DFT results

Formula & Space group & System & Method & Ev(rutile TiO2) − Ev at the G0W0 level [eV] & Lowest carrier injection barrier from rutile-phase TiO2 in one-shot GW [eV] \\
\hline
TlGaSiTe4 & I-4 & (112) surface, against: TiO2 & band alignment in G0W0 (on r²SCAN's bands) & -1.99 & -1.99 \\